Calculated properties

Task: estimate the hybrid DFT (HSE06) result for C1 Si6 Sn1 (P-42m) (biaxially strained by -2.4% in the (001) plane).
Answer: ΔE vs. the undeformed cell 13.33 meV atom⁻¹ and ⟨σ_∥⟩ (tension positive) -4.993 GPa

Q: What does DFT (r2SCAN) give for Al3 As2 P1 (I-4m2) (biaxially strained by -1% in the (001) plane)?
A: The ΔE vs. the undeformed cell is 1.787 meV atom⁻¹ and the ⟨σ_∥⟩ (tension positive) is -1.310 GPa.

Task: estimate the DFT (LDA) result for TaP (I41md) (+1.6% biaxial strain in the (001) plane).
Answer: ΔE vs. the undeformed cell 10.11 meV atom⁻¹ and ⟨σ_∥⟩ (tension positive) 6.636 GPa

Task: estimate the PET-OMat-S (machine-learned potential) result for Ir7 Ni1 Ta4 (C2/m) (+2% biaxial (001) strain at constant perpendicular cell length).
Answer: ΔE vs. the undeformed cell 24.20 meV atom⁻¹ and ⟨σ_∥⟩ (tension positive) 11.94 GPa

Task: estimate the HISS result for C1 Si1 Ti2 (P63/mmc) (biaxially strained by +1.5% in the (0001) plane).
Answer: ΔE vs. the undeformed cell 7.054 meV atom⁻¹ and ⟨σ_∥⟩ (tension positive) 5.712 GPa

Task: estimate the vdW-DF-cx result for As2 S1 Se2 (R-3m) (+3% biaxial (0001) strain at constant perpendicular cell length).
Answer: ΔE vs. the undeformed cell 17.72 meV atom⁻¹ and ⟨σ_∥⟩ (tension positive) 4.003 GPa

Q: What does MS1 give for Ba2 Bi1 Nb1 O6 (R-3) (biaxially strained by +2% in the (0001) plane)?
A: The ΔE vs. the undeformed cell is 8.231 meV atom⁻¹ and the ⟨σ_∥⟩ (tension positive) is 4.367 GPa.

Task: estimate the optB88-vdW result for Sr5Se4Te (Immm) (+1.2% uniaxial strain along [001]).
Answer: ΔE vs. the undeformed cell 0.878 meV atom⁻¹ and applied uniaxial stress (σ > 0 for tension) 0.734 GPa

Task: estimate the PET-OMAD-S (machine-learned potential) result for ordered Hg0.4Zn0.6S0.4Te0.6 (R3m) (under +1.5% shear between [1-100] and [11-20]).
Answer: ΔE vs. the undeformed cell 0.379 meV atom⁻¹ and shear stress 0.305 GPa

Task: estimate the PET-OMat-S (machine-learned potential) result for Ga1 Ir1 Mg1 (I4mm) (biaxially strained by -1% in the (001) plane).
Answer: ΔE vs. the undeformed cell 1.369 meV atom⁻¹ and ⟨σ_∥⟩ (tension positive) -1.379 GPa

Task: estimate the DFT (PBEsol) result for ordered Cd0.2Zn0.8Se (R3m) (biaxially strained by -1.5% in the (0001) plane).
Answer: ΔE vs. the undeformed cell 3.908 meV atom⁻¹ and ⟨σ_∥⟩ (tension positive) -1.811 GPa

Q: What does DFT (LDA) give for sanmartinite (ZnWO4) (under uniaxial strain of -2% in the [010] direction)?
A: The ΔE vs. the undeformed cell is 2.291 meV atom⁻¹ and the applied uniaxial stress (σ > 0 for tension) is -3.376 GPa.